r2SCAN gives an O vacancy with added F near the interface of SiO2 on Si0.75Ge0.25(001) strained to Si (0.3 Å into the Si0.75Ge0.25 from interface 1) (remark: one site in one model; not checked against measurements) a binding energy of F relative to a free F atom (positive if bound), charge state 0 before and after binding of 4.41 eV, an energy released on binding a free F atom when EF lies at the top of the Si0.75Ge0.25 valence band of 4.86 eV, an energy released on binding a free F atom with the Fermi level in the middle of the Si0.75Ge0.25 band gap of 4.58 eV and a F binding energy Eb (free-atom reference, positive if bound, EF at the Si0.75Ge0.25 CBM) of 4.62 eV.
r2SCAN gives O-site C with added F close to the a-SiO2/a-InGaZnO4 interface (5.4 Å into the amorphous InGaZnO4 from interface 1) (remark: one site in one model; includes a wider rearrangement of the stack; a lower state of another sort isn't counted; an unsure charge correction; not checked against measurements) a dissociation energy for release of a free F atom, EF = E_VBM of a-InGaZnO4 of 4.98 eV and a dissociation energy for release of a free F atom, EF at midgap of a-InGaZnO4 of 5.73 eV.